{"formula": "Sr2Au6Zn3 intermetallic", "sg": "R-3c", "xc": "r²SCAN", "crystal density [g/cm^3]": 11.45, "ΔE vs. competing phases [meV/atom]": -29, "crystal binding energy relative to isolated atoms [eV/atom]": 3.19, "D(E_F) [per eV per atom]": 0.33}
{"formula": "Dy3MgIn intermetallic", "sg": "Cmcm", "xc": "r²SCAN", "crystal density [g/cm^3]": 7.51, "ΔE vs. competing phases [meV/atom]": 14, "D(E_F) [per eV per atom]": 0.69}
{"formula": "LuCuIn intermetallic", "sg": "P-62m", "xc": "r²SCAN+rVV10", "crystal density [g/cm^3]": 9.97, "ΔE vs. competing phases [meV/atom]": -39, "crystal binding energy relative to isolated atoms [eV/atom]": 4.24, "D(E_F) [per eV per atom]": 0.32}
{"formula": "hexagonal Pd2Ge", "sg": "P-62m", "xc": "GGA-PBEsol", "crystal density [g/cm^3]": 10.75, "ΔE vs. competing phases [meV/atom]": -67, "D(E_F) [per eV per atom]": 0.22, "experimental value": "density = 10.69 g/cm³ (Fe2P type, X-ray density)"}
{"formula": "CsPO2N2H4", "sg": "P43212", "xc": "r²SCAN", "crystal density [g/cm^3]": 3.12, "ΔE vs. competing phases [meV/atom]": -33, "crystal binding energy relative to isolated atoms [eV/atom]": 4.02}
{"formula": "RbAlO2", "sg": "Fd-3m", "xc": "r²SCAN", "crystal density [g/cm^3]": 3.71, "ΔE vs. competing phases [meV/atom]": 22, "crystal binding energy relative to isolated atoms [eV/atom]": 5.27}
{"formula": "ThMg intermetallic", "sg": "Pm-3m", "xc": "r²SCAN", "crystal density [g/cm^3]": 7.46, "ΔE vs. competing phases [meV/atom]": 96, "crystal binding energy relative to isolated atoms [eV/atom]": 3.73, "D(E_F) [per eV per atom]": 0.72}
{"formula": "Fe2O2(TeO3)", "sg": "P21/c", "xc": "r²SCAN+U", "crystal density [g/cm^3]": 5.25, "ΔE vs. competing phases [meV/atom]": 1}
{"formula": "LaIr2Al2 intermetallic", "sg": "P4/nmm", "xc": "r²SCAN", "crystal density [g/cm^3]": 10.15, "ΔE vs. competing phases [meV/atom]": -18, "crystal binding energy relative to isolated atoms [eV/atom]": 6.04, "D(E_F) [per eV per atom]": 0.41}
{"formula": "Fe3Pd4", "sg": "C2/m", "xc": "r²SCAN", "crystal density [g/cm^3]": 10.09, "ΔE vs. competing phases [meV/atom]": 35, "crystal binding energy relative to isolated atoms [eV/atom]": 4.45, "D(E_F) [per eV per atom]": 0.53}
{"formula": "silver cadmium indium sulfide (AgCd2InS4)", "sg": "I-42m", "xc": "r²SCAN", "crystal density [g/cm^3]": 4.78, "crystal binding energy relative to isolated atoms [eV/atom]": 3.09}
{"formula": "Na2Pt(OH)6", "sg": "R-3", "xc": "r²SCAN+rVV10", "crystal density [g/cm^3]": 4.34, "ΔE vs. competing phases [meV/atom]": 16, "crystal binding energy relative to isolated atoms [eV/atom]": 3.84}
{"formula": "Cu3PSe2S2", "sg": "Pmn21", "xc": "r²SCAN", "crystal density [g/cm^3]": 4.92, "ΔE vs. competing phases [meV/atom]": 19, "crystal binding energy relative to isolated atoms [eV/atom]": 3.52}
{"formula": "Th2Hg3Sn3 intermetallic", "sg": "Pmmm", "xc": "r²SCAN", "crystal density [g/cm^3]": 11.32, "ΔE vs. competing phases [meV/atom]": 9, "crystal binding energy relative to isolated atoms [eV/atom]": 3.28, "D(E_F) [per eV per atom]": 0.55}
{"formula": "yttrium osmium boride (YOsB2)", "sg": "Pnma", "xc": "r²SCAN", "crystal density [g/cm^3]": 10.03, "ΔE vs. competing phases [meV/atom]": -5, "crystal binding energy relative to isolated atoms [eV/atom]": 6.78, "D(E_F) [per eV per atom]": 0.36}
{"formula": "Ge3Te4", "sg": "R-3m", "xc": "HSEsol", "crystal density [g/cm^3]": 6.55, "ΔE vs. competing phases [meV/atom]": 38}
{"formula": "ZnInAsSe", "sg": "R3m", "xc": "r²SCAN+rVV10", "crystal density [g/cm^3]": 5.44, "ΔE vs. competing phases [meV/atom]": 49, "crystal binding energy relative to isolated atoms [eV/atom]": 3.06}
{"formula": "zirconium telluride (Zr5Te6)", "sg": "P-3m1", "xc": "r²SCAN", "crystal density [g/cm^3]": 7.04, "ΔE vs. competing phases [meV/atom]": 32, "crystal binding energy relative to isolated atoms [eV/atom]": 4.86, "D(E_F) [per eV per atom]": 0.51}
{"formula": "Th3Mn", "sg": "Cmcm", "xc": "r²SCAN", "crystal density [g/cm^3]": 10.91, "ΔE vs. competing phases [meV/atom]": 104, "crystal binding energy relative to isolated atoms [eV/atom]": 5.16, "D(E_F) [per eV per atom]": 1.25}
{"formula": "Tl2TiF6", "sg": "P-3m1", "xc": "r²SCAN", "crystal density [g/cm^3]": 6.53, "ΔE vs. competing phases [meV/atom]": -33, "crystal binding energy relative to isolated atoms [eV/atom]": 4.57}
{"formula": "silver chromium oxide (Ag2CrO2)", "sg": "P-3m1", "xc": "HSE", "crystal density [g/cm^3]": 7.56, "ΔE vs. competing phases [meV/atom]": 41}
{"formula": "tantalum ruthenium arsenide (TaRuAs)", "sg": "Pnma", "xc": "r²SCAN", "crystal density [g/cm^3]": 13.04, "ΔE vs. competing phases [meV/atom]": 85, "crystal binding energy relative to isolated atoms [eV/atom]": 6.12, "D(E_F) [per eV per atom]": 0.22}
{"formula": "bismuth indium tantalum oxide (BiInTa2O8)", "sg": "P-1", "xc": "r²SCAN", "crystal density [g/cm^3]": 8.83, "ΔE vs. competing phases [meV/atom]": 29, "crystal binding energy relative to isolated atoms [eV/atom]": 6.11}
{"formula": "BaCuSiTe3", "sg": "Pc", "xc": "r²SCAN", "crystal density [g/cm^3]": 5.26, "ΔE vs. competing phases [meV/atom]": 9, "crystal binding energy relative to isolated atoms [eV/atom]": 3.70, "experimental value": "BaCuSiTe3 (monoclinic): density = 5.444 g/cm³ (from X-ray cell)"}
{"formula": "AgHg2AlTe4", "sg": "I-42m", "xc": "r²SCAN", "crystal density [g/cm^3]": 6.57, "ΔE vs. competing phases [meV/atom]": 3, "crystal binding energy relative to isolated atoms [eV/atom]": 2.37}
{"formula": "potassium lead selenide (KPb4Se5)", "sg": "C2/m", "xc": "r²SCAN", "crystal density [g/cm^3]": 7.07, "ΔE vs. competing phases [meV/atom]": 29, "crystal binding energy relative to isolated atoms [eV/atom]": 3.21, "D(E_F) [per eV per atom]": 0.60}
{"formula": "Fe5Co2 intermetallic", "sg": "R-3m", "xc": "OFR2", "crystal density [g/cm^3]": 8.44, "D(E_F) [per eV per atom]": 0.39}
{"formula": "Dy2FeCo3 intermetallic", "sg": "R-3m", "xc": "r²SCAN", "crystal density [g/cm^3]": 9.99, "ΔE vs. competing phases [meV/atom]": 36, "D(E_F) [per eV per atom]": 0.53}
{"formula": "calcium palladium germanide (Ca2Pd3Ge)", "sg": "R-3m", "xc": "r²SCAN", "crystal density [g/cm^3]": 6.99, "ΔE vs. competing phases [meV/atom]": -17, "crystal binding energy relative to isolated atoms [eV/atom]": 4.20, "D(E_F) [per eV per atom]": 0.26}
{"formula": "lanthanum silver oxide (LaAgO3)", "sg": "Pnma", "xc": "r²SCAN", "crystal density [g/cm^3]": 6.87, "ΔE vs. competing phases [meV/atom]": 58, "crystal binding energy relative to isolated atoms [eV/atom]": 5.00}
{"formula": "silver aluminum oxide (AgAlO2)", "sg": "P63/mmc", "xc": "r²SCAN+U", "crystal density [g/cm^3]": 6.29, "ΔE vs. competing phases [meV/atom]": -59}
{"formula": "Sn2As2Te5", "sg": "P-3m1", "xc": "r²SCAN+rVV10", "crystal density [g/cm^3]": 6.42, "ΔE vs. competing phases [meV/atom]": 34, "crystal binding energy relative to isolated atoms [eV/atom]": 2.94}